{"formula": "MgPbSSe", "sg": "R3m", "xc": "r2SCAN", "remark": "doubtful: it includes the strain energy of another functional's geometry", "E_form [eV/atom]": -1.07}
{"formula": "ordered Si0.5Sn0.5", "sg": "Pm-3m", "xc": "WC", "E_form [eV/atom]": 0.40}
{"formula": "CuInO", "sg": "Cmme", "xc": "r2SCAN", "remark": "doubtful: it includes the strain energy of another functional's geometry", "E_form [eV/atom]": -0.55}
{"formula": "CdMnSeTe", "sg": "R3m", "xc": "PBEsol", "remark": "not the ground state", "E_form [eV/atom]": -0.24}
{"formula": "MgGeN2", "sg": "R3m", "xc": "PBE", "E_form [eV/atom]": -0.33}
{"formula": "Ba3HfO5", "sg": "I4/mcm", "xc": "RPBE", "remark": "doubtful: it includes the strain energy of another functional's geometry", "E_form [eV/atom]": -2.66}
{"formula": "Zn2Ga2O5", "sg": "P63/mmc", "xc": "revPBE", "remark": "doubtful: it includes the strain energy of another functional's geometry", "E_form [eV/atom]": -1.54}
{"formula": "TiVNbCo9", "sg": "P4mm", "xc": "PBEsol", "remark": "doubtful: it includes the strain energy of another functional's geometry", "E_form [eV/atom]": -0.23}